We ran LAK ΔSCF on r2SCAN geometries on a Ga atom (neighbours O at 1.80, 1.81, 1.84 and 1.95 Å; nearest metal Zn at 3.06 Å; 2.32 Å from the defect) at interstitial H (charge +1; as a hydroxyl; nearest metals Ga at 2.3 Å, Zn at 2.6 Å, Zn at 2.9 Å, Zn at 3.6 Å and Zn at 3.6 Å) in InGaZnO4 (amorphous, low density, 5.53 g/cm³) (remark: not checked against measurements; a learned potential made the glass; includes a lasting rearrangement of the glass; without the cell's charged background, about 0.2 eV higher per unit of positive charge) and found that its ΔBE(Ga 2p) relative to the Ga mean in the defect-free film is -0.09 eV. When the reaction Ru(cymene)(chd)* → Ru(cyclo[C(C(CH3)2)CHCHC(CH3)CHCH])(chd)* + H* on Ru(0001) precovered with 5.7 NH per nm² (1.59 nm² cell, chd: 1,3-cyclohexadiene, cymene: p-cymene) is calculated with r2SCAN+rVV10//rev-vdW-DF2 (remark: the same calculation in rev-vdW-DF2 missed its lab check on clean surfaces' barriers; the barrier may be too high, as the path starts above the reactants' lowest state; it binds differently on the clean surface), the ΔΔE_TS (covered − clean, each vs. gas phase) is 1.32 eV. We ran PBEsol ΔSCF on r2SCAN+rVV10 geometries on a C atom (in a molecule with no bond to the surface; bonded to H, O and C) of intact adsorbed benzaldehyde on amorphous SiO2 with 4.1 Si-CH3 per nm² (coverage 0.69 per nm²) (remark: not checked against measurements; one small patch, and a learned potential made the glass; at best metastable, as a reacted form is lower) and found that its core-level C 1s binding-energy shift (relative to C bonded to H, O and C in gaseous benzaldehyde) is -1.28 eV. When a surface Si atom (bonded to 3 Si, and to Ga of the adsorbate; 0.1 Å below the adsorbate-free surface's top heavy atom) beside reacted GaCl3 (split into Ga (on Si) and 3 × Cl (on Si)) on clean Si(100)-p(2×2) with buckled dimers (coverage = 0.85/nm2) is calculated with PBEsol ΔSCF on r2SCAN+rVV10 geometries (remark: its lab check passed, but had no case like this; other products may be lower), the Si 2p3/2 XPS binding energy referred to the vacuum level of the surface before adsorption and calibrated to a single measured peak is 103.96 eV and the Si 2p3/2 binding energy shift relative to the substrate peak is -0.38 eV. We ran r2SCAN+rVV10//rev-vdW-DF2 on the decomposition of N2H4* to NH2NH* + H* on the (110) surface of molybdenum precovered with ethylbenzene at 1.7 molecules per square nanometer (1.75 nm² cell, PhEt: ethylbenzene) (remark: not checked against measurements; the search may have missed a lower arrangement of the layer) and found that its reaction energy for separately adsorbed reactants and products is -1.59 eV. We ran PBEsol + Boltzmann transport with a constant mean free path on ScRe2O6 (P2_1/c, No. 14) (r2SCAN-relaxed structure, b < c < a) (remark: the same calculation in r2SCAN missed its lab check; so anisotropic that a polycrystal's value can lie far from the mean) and found that its apparent Hall density at T = 295 K based on the magnitude of the average R_H is 1.50 ×10²² cm⁻³ and its Hall mobility per nm of mean free path at 295 K is 1.54 cm2/V·s. When gaseous InMe2(NSi2H6) (name: (disilylamido)dimethylindium) is calculated with B2GP-PLYP-D3(BJ)//ωB97X-D3(BJ) (remark: not checked against measurements), the vertical ionisation energy (VIE) is 9.02 eV, the adiabatic ionisation energy is 8.24 eV, the adiabatic electron affinity (EA_a) is 0.78 eV and the VDE of the anion is 1.74 eV. When the H2* + Br* → HBr* + H* step on the Si-terminated (110) facet of Mo3Si is calculated with harmonic transition-state theory on r2SCAN+rVV10//rev-vdW-DF2 (remark: the same calculation in rev-vdW-DF2 missed its lab check on barriers), the log10 of the site-normalized forward rate constant in s⁻¹ at unit coverages, 200 °C is 0.7, the log10 of the site-normalized forward rate constant in s⁻¹ at unit coverages, 300 °C is 2.9, the log10 of the site-normalized forward rate constant in s⁻¹ at unit coverages, 400 °C is 4.5 and the base-10 logarithm of the per-site reverse rate constant in s⁻¹ at 300 °C and unit coverages is 12.8. When TiO2 in the anatase structure with Ti-site substitution of 1 Hf per 8 f.u. (biaxially strained (001) film, ε = -2%, space group P-4) is calculated with LDA (remark: not checked against measurements), the deformation energy vs. the unstressed lattice is 24.8 meV per formula unit and the average in-plane stress σ_avg (> 0 for tension) is -5.6 GPa. When the band of the N-H stretch of hydrogen-bonded NH bonded to Al and Hf (one mode per cell) at the reacting site after the step N-H* + HfCl4 → N-HfCl3* + HCl on AlN(10-10), with one NH2 on each top Al and one H on each top N (0.9 nm² cell) is calculated with r2SCAN+rVV10 (remark: not checked against measurements; noisy force constants; the product may have lower forms), the out-of-plane IR intensity per cell is 13 km/mol. When Si3Ge:N (P-4m2, [N] = 7.5×10²⁰ cm⁻³, 6.25% of Ge sites) (ordered alloy, periodic array of neutral dopants, at the undoped r2SCAN lattice, site symmetry m, no spin-orbit coupling) is calculated with TASK on r2SCAN geometries (remark: not checked against measurements; another form is close in energy, and other methods may prefer it), the spin-down (minority) shift on doping of the lowest branch of the split conduction band edge is -0.097 eV, the spectral weight, lowest split CBM level (minority spin) is 73 %, the shift of the second-lowest minority-spin CBM-derived level upon doping is 0.264 eV and the minority-spin spectral weight of the second-lowest level of the split conduction band edge is 15 %. We ran r²SCAN on an In atom (bonded to 5 O; 3.59 Å from the defect) at an O vacancy holding two H (charge +2; as one H on metal and a hydroxyl; the missing O was bonded to 3 In and 1 Zn; nearest metals In at 2.1 Å, In at 2.1 Å, In at 2.6 Å, Zn at 2.7 Å and In at 3.6 Å) in amorphous phase of In-Ga-Zn-O with 5:1:3 cation stoichiometry (remark: not checked against measurements; a learned potential made the glass; includes a lasting rearrangement of the glass; without the cell's charged background, about 0.2 eV higher per unit of positive charge; with the core hole its sign may differ) and found that its initial-state In 1s binding energy relative to the average for indium in the defect-free film is 0.35 eV and its In 1s binding energy shift in the initial-state approximation, relative to the same atom without the defect is -0.06 eV. When w-ZnO:Sr with Sr at 25% of cation sites (unstressed single-domain crystal, disorder represented by a single Zn36Sr12O48 quasirandom cell) is calculated with r2SCAN+rVV10, the frozen-ion piezoelectric stress coefficient e33 is -0.55 C/m², the e33 (internal-strain contribution) is 1.92 C/m² and the C33 (clamped-ion) is 248 GPa. We ran detailed balance with unit sticking on r2SCAN+rVV10//rev-vdW-DF2 on SiH3Cl(ads) on IrSi(011) (b < a < c setting) with outermost Si layer (remark: the same calculation in rev-vdW-DF2 missed its lab check on binding energies; some starts fell apart, so it may be short-lived) and found that its log10 k_des(200 °C) in s⁻¹ is 10.6, its log10 k_des(300 °C) in s⁻¹ is 11.2 and its log10 k_des(400 °C) in s⁻¹ is 11.7.